According to PBEsol+SOC, MnBa3Sb2O6 (P-3m1, no. 164) has an average DOS within approximately ±0.4 eV of the Fermi level of 0.211 states/eV per atom, a largest local magnetic moment (spin contribution) of 4.200 μ_B and a largest absolute orbital contribution to an atom's magnetic moment of 0.006 μ_B.
According to r2SCAN, MoTa2W6Nb3 (Immm, no. 71) (under 1.5 GPa) has an average DOS within approximately ±0.4 eV of the Fermi level of 0.570 states/eV per atom.
According to PBEsol, Cu2Fe4Ti5Sc (I4/mmm, no. 139) (remark: doubtful: the average over energy may be far from the value at the Fermi level itself, and can even change the other way) has an average DOS within approximately ±0.4 eV of the Fermi level of 0.763 states/eV per atom.
At the PBEsol level, CaHfN2 (Imma) (P-1 order) shows an average DOS within approximately ±0.4 eV of the Fermi level of 0.115 states/eV per atom and a ΔE relative to the R-3m configuration of 154.0 meV atom⁻¹.